First-principles data

compound & space group & system & theory & remark & result \\
\hline
V$_2$NbMoTe$_8$ & Pmm2, orthorhombic & neutral vanadium vacancy (Vac$_{V}$) (site 2 of 2), 24-atom cell, chemical potentials of the pure elements & BEEF-vdW & doubtful: it includes the strain energy of another functional's geometry & defect formation enthalpy ΔH$_f$ 2.05 eV \\
Hf$_5$TiN$_6$ & R32, rhombohedral & lead-for-hafnium substitution (PbHf) (site 1 of 2), 1 of 20 replaced & HSE06 & - & energy of substitution 7.43 eV \\
manganese gallium oxide (MnGa$_2$O$_4$) & C2/m, monoclinic & - & r2SCAN+rVV10 & not the ground state & net magnetic moment μ 0.71 Bohr magnetons per atom \\
Sc$_4$Sb$_2$PS & Cmmm, orthorhombic & - & r2SCAN & - & K$_0$ 81 GPa \\
SrRhAuGa2 & P4/nmm & - & HSE06 & - & calculated band-gap energy 0.00 eV \\
Ba2O & P4/nmm & - & r2SCAN & - & average DOS within approximately ±0.2 eV of the Fermi level 0.586 states/eV per atom \\
NbPd$_8$ & - & (100) thin film, around 8 Å thick, {110} surface in the parent cubic setting, substitutional Ni on the outermost Pd sites & PBEsol & - & work function φ 4.77 eV \\
Mn2SnS6 & C2/m & - & r2SCAN+rVV10 & - & lattice parameter a 13.09 Å; length of lattice vector b 3.482 Å; unit-cell parameter c 8.170 Å; density ρ 3.894 g/cm3; mean nearest-neighbour distance 2.369 Å; conventional unit cell angle β 105.4 deg \\
WMo$_8$Pt$_3$ & P2/m, monoclinic & neutral molybdenum vacancy (VMo) (site 1 of 5), supercell size: 24 atoms & r2SCAN & - & avg. 1NN radial relaxation around the defect (+ outward, − inward) -0.020 Å; maximum host-atom displacement Δr$_{max}$ 0.058 Å \\
W$_2$Mo$_2$S$_5$Te$_3$ & P3m1, trigonal & neutral interstitial oxygen atom (O$_{i}$), 48-atom cell, chemical potentials of the pure elements & r2SCAN+rVV10 & doubtful: the cells may differ in a second way, such as a distortion that only some of them made, so their differences needn't come from the stated change & defect formation enthalpy ΔH$_f$ -1.20 eV \\
(10-10)-oriented SrAl surface & P6$_3$/mmc, hexagonal & film thickness 7.7 Å & PET-MAD-S 1.6 (machine-learned potential) & - & surface formation energy 0.86 J/m^2 \\
Sr2PdO3 & Immm & - & HSE06@PBE & - & calculated band-gap energy 1.94 eV \\
Li$_4$SSe & P4/mmm, tetragonal & - & PET-OMat-S+D3(BJ) (machine-learned potential) & - & lowest ω$_{opt}$(Γ) (< 0 if imaginary) 155.6 cm^-1 \\
CsKSiH$_6$ & F-43m, cubic & neutral cesium vacancy (VCs), supercell size: 72 atoms & r2SCAN+D3(BJ)-ATM & doubtful & total spin magnetic moment of the cell 0.250 μ_B; maximum spin magnetic moment on a single atom 0.008 μ_B \\
tungsten(IV) oxide (WO$_2$) & Fm-3m, cubic & (110)-oriented surface, film thickness 3.5 Å & r2SCAN+rVV10 & doubtful: it includes the strain energy of another functional's geometry & surface formation energy 1.28 J/m^2 \\
NaBe4As3 & R-3m & - & r2SCAN & - & lattice parameter a 3.779 Å; unit-cell parameter c 31.07 Å \\
NiCo$_4$ & I4/mmm, tetragonal & - & SevenNet-l3i5 (machine-learned potential) & - & V/N 10.8 Å³/atom \\
Sr$_2$ZrMnO$_6$ & Fm-3m, cubic & fluorine-for-oxygen substitution (FO), 1 of 24 replaced & HSE06 & not the ground state & calculated E$_{gap}$ (HOMO-LUMO) 1.746 eV; total spin magnetic moment of the cell 13 μ_B; maximum spin magnetic moment on a single atom 3.452 μ_B \\
(100)-oriented YTi$_2$Co$_2$ surface & I4/mmm, tetragonal & film thickness 16.4 Å & r2SCAN & - & surface formation energy 1.95 J/m^2 \\
V$_6$GeAs & Pm-3, cubic & - & r2SCAN & - & density ρ 7.129 g/cm3; mean nearest-neighbour distance 2.421 Å; average bond length from Ge to its 12 closest atoms 2.646 Å; average bond length from As to its 12 closest atoms 2.638 Å \\
(100)-oriented BaNiAuP surface & P4/nmm, tetragonal & film thickness 3.9 Å & PBEsol & - & surface formation energy 0.86 J/m^2 \\
(10-10)-oriented α-nickel sulphide surface & P6$_3$/mmc, hexagonal & film thickness 11.8 Å & LDA & - & average DOS within approximately ±0.2 eV of the Fermi level 0.669 states/eV per atom \\
SrZn & Pnma, orthorhombic & neutral zinc vacancy (VZn), 32-atom supercell, Sr-rich conditions & LDA & doubtful: it includes the strain energy of another functional's geometry & defect formation enthalpy ΔH$_f$ 0.82 eV \\
TiAgIn & - & (11-20) thin film, ≈9 Å thick, Ag → Hg substitution at the outermost Ag sites & PBEsol & - & average DOS within approximately ±0.2 eV of the Fermi level 0.923 states/eV per atom \\